Computed values

compound & case & functional & remark & result \\
\hline
[Ru(C$_7$H$_6$N$_2$)(H$_2$O)$_5$]³⁺(aq) & octahedral, doublet, ligand bound by 1 ring N, protonated at ring N; ligand, in any protonation state: benzimidazole & ωB97M-V/SMD//B3LYP-D4 with no outer waters & - & q$_{IAO}$(Ru) 1.39 e; intrinsic atomic orbital charge on the benzimidazole ligand 0.42 e; mean IAO charge of the aqua ligands 0.24 e; highest IAO charge on any H atom 0.456 e; spin density condensed to the ruthenium atom 0.91 \\
aqueous [Ru(C6H5O)(H2O)5]²⁺ & octahedral, doublet, ligand bound by 1 phenolic O; ligand, in any protonation state: phenolate & ωB97M-V/SMD//B3LYP-D4 with no outer waters & - & q$_{IAO}$(Ru) 1.36 e; intrinsic atomic orbital charge on the phenolate ligand -0.45 e; mean IAO charge of the aqua ligands 0.22 e; highest IAO charge on any H atom 0.452 e; spin density condensed to the ruthenium atom 0.84 \\
[RuF(OH)(H$_2$O)$_4$]⁺(aq) & six-coordinate octahedral, total spin 1/2 & ωB97M-V/SMD//B3LYP-D4 with no outer waters & - & q$_{IAO}$(Ru) 1.39 e; IAO charge on the F ligand -0.67 e; mean IAO charge of the aqua ligands 0.19 e; sum of IAO atomic charges over the OH ligand -0.49 e; highest IAO charge on any H atom 0.446 e; spin density condensed to the ruthenium atom 0.86 \\
aqueous [RuOF4(HF)] & distorted octahedral, triplet & ωB97M-V/SMD//B3LYP-D4 with no outer waters & - & q$_{IAO}$(Ru) 2.12 e; average IAO charge per F ligand -0.49 e; IAO charge on the HF ligand 0.07 e; net charge on the oxo O atom from IAO population analysis -0.21 e; highest IAO charge on any H atom 0.530 e; spin density condensed to the ruthenium atom 1.34 \\
[Ru(OH)$_5$(H$_2$O)]− in water & octahedral triplet, two unpaired electrons & ωB97M-V/SMD//B3LYP-D4 with no outer waters & - & q$_{IAO}$(Ru) 1.66 e; mean partial charge per coordinated hydroxide in the intrinsic atomic orbital basis -0.56 e; IAO fragment charge of coordinated H2O 0.15 e; highest IAO charge on any H atom 0.434 e; spin density condensed to the ruthenium atom 1.64 \\
[Ru(HO$_2$)(H$_2$O)$_5$]³⁺(aq) & octahedral, triplet, ligand bound by 1 O, protonated at O; ligand, in any protonation state: peroxide & ωB97M-V/SMD//B3LYP-D4 with no outer waters & a structure keeps a stray imaginary mode; a ligand is largely a radical, so the oxidation state is only formal & q$_{IAO}$(Ru) 1.50 e; IAO charge on the HO$_2$ ligand 0.15 e; mean IAO charge of the aqua ligands 0.27 e; highest IAO charge on any H atom 0.473 e; spin density condensed to the ruthenium atom 1.05 \\
aqueous [Ru(NH$_3$)$_4$(OH)(H$_2$O)]²⁺ ion & six-coordinate octahedral, total spin 1/2 & ωB97M-V/SMD//B3LYP-D4 with no outer waters & - & q$_{IAO}$(Ru) 1.23 e; mean IAO charge per ammine ligand 0.28 e; IAO fragment charge of coordinated H2O 0.17 e; sum of IAO atomic charges over the OH ligand -0.51 e; highest IAO charge on any H atom 0.438 e; spin density condensed to the ruthenium atom 0.90 \\
aqueous [Ru(C$_2$H$_3$N$_3$)(OH)(H$_2$O)$_4$]²⁺ ion & octahedral, doublet, ligand bound by 1 ring N, protonated at ring N; ligand, in any protonation state: 1,2,4-triazole & ωB97M-V/SMD//B3LYP-D4 with no outer waters & - & q$_{IAO}$(Ru) 1.31 e; intrinsic atomic orbital charge on the 1,2,4-triazole ligand 0.36 e; mean IAO charge of the aqua ligands 0.19 e; sum of IAO atomic charges over the OH ligand -0.45 e; highest IAO charge on any H atom 0.447 e; spin density condensed to the ruthenium atom 0.85 \\
[RuO$_2$F$_3$(H$_2$O)]− in water & distorted octahedral, triplet & ωB97M-V/SMD//B3LYP-D4 with no outer waters & - & q$_{IAO}$(Ru) 1.92 e; average IAO charge per F ligand -0.66 e; mean IAO charge per oxido ligand -0.53 e; IAO fragment charge of coordinated H2O 0.11 e; highest IAO charge on any H atom 0.433 e; spin density condensed to the ruthenium atom 1.06 \\
aqueous [Ru(C5H7O2)(H2O)4]²⁺ & octahedral, doublet, ligand bound by 2 carbonyl O; ligand, in any protonation state: acetylacetonate & ωB97M-V/SMD//B3LYP-D4 with no outer waters & - & q$_{IAO}$(Ru) 1.39 e; intrinsic atomic orbital charge on the acetylacetonate ligand -0.28 e; mean IAO charge of the aqua ligands 0.22 e; highest IAO charge on any H atom 0.452 e; spin density condensed to the ruthenium atom 0.90 \\
[Ru(C$_2$H$_3$N$_3$)(H$_2$O)$_5$]³⁺(aq) & octahedral, doublet, ligand bound by 1 ring N, protonated at ring N; ligand, in any protonation state: 1,2,3-triazole & ωB97M-V/SMD//B3LYP-D4 with no outer waters & - & q$_{IAO}$(Ru) 1.40 e; intrinsic atomic orbital charge on the 1,2,3-triazole ligand 0.38 e; mean IAO charge of the aqua ligands 0.24 e; highest IAO charge on any H atom 0.460 e; spin density condensed to the ruthenium atom 0.92 \\
aqueous [Ru(C$_2$F$_3$O$_2$)(H$_2$O)$_5$]²⁺ ion & octahedral, doublet, ligand bound by 1 carboxyl O; ligand, in any protonation state: trifluoroacetate & ωB97M-V/SMD//B3LYP-D4 with no outer waters & - & q$_{IAO}$(Ru) 1.43 e; intrinsic atomic orbital charge on the trifluoroacetate ligand -0.58 e; mean IAO charge of the aqua ligands 0.23 e; highest IAO charge on any H atom 0.457 e; spin density condensed to the ruthenium atom 0.92 \\
[Ru(C$_6$H$_5$O$_7$)(OH)(H$_2$O)$_2$]− in water & octahedral, doublet, ligand bound by 1 alcohol O and 2 carboxyl O, protonated at carboxyl O; ligand, in any protonation state: citrate & ωB97M-V/SMD//B3LYP-D4 with no outer waters & - & q$_{IAO}$(Ru) 1.30 e; intrinsic atomic orbital charge on the citrate ligand -2.08 e; sum of IAO atomic charges over the OH ligand -0.56 e; mean IAO charge of the aqua ligands 0.17 e; highest IAO charge on any H atom 0.440 e; spin density condensed to the ruthenium atom 0.87 \\
aqueous [RuF5(H2O)]²⁻ & octahedral, doublet & ωB97M-V/SMD//B3LYP-D4 with no outer waters & - & q$_{IAO}$(Ru) 1.52 e; average IAO charge per F ligand -0.73 e; IAO fragment charge of coordinated H2O 0.15 e; highest IAO charge on any H atom 0.431 e; spin density condensed to the ruthenium atom 0.90 \\
aqueous [Ru(HSO$_4$)(H$_2$O)$_5$]²⁺ ion & octahedral, doublet, ligand bound by 1 sulfuryl O, protonated at sulfuryl O; ligand, in any protonation state: sulfate & ωB97M-V/SMD//B3LYP-D4 with no outer waters & - & q$_{IAO}$(Ru) 1.43 e; intrinsic atomic orbital charge on the hydrogen sulfate ligand -0.65 e; mean IAO charge of the aqua ligands 0.24 e; highest IAO charge on any H atom 0.462 e; spin density condensed to the ruthenium atom 0.91 \\
aqueous [Ru(NH$_3$)$_2$(OH)(H$_2$O)$_3$]²⁺ ion & six-coordinate octahedral, total spin 1/2 & ωB97M-V/SMD//B3LYP-D4 with no outer waters & - & q$_{IAO}$(Ru) 1.28 e; mean IAO charge per ammine ligand 0.32 e; mean IAO charge of the aqua ligands 0.18 e; sum of IAO atomic charges over the OH ligand -0.46 e; highest IAO charge on any H atom 0.446 e; spin density condensed to the ruthenium atom 0.87 \\